Computed values

K2HgPdF6 (space group Fm-3m, cubic) by r2SCAN meta-GGA -> cell volume per atom 17.0 A^3/atom
KF·2H2O (space group Pmc21, orthorhombic) by DFT (PBE) -> cell volume per atom 12.1 A^3/atom
DyMg7 (space group R-3m, rhombohedral) by DFT (PBE) -> cell volume per atom 24.0 A^3/atom
FeCrF6 (space group P21/c) by r²SCAN+U -> cell volume per atom 12.1 A^3/atom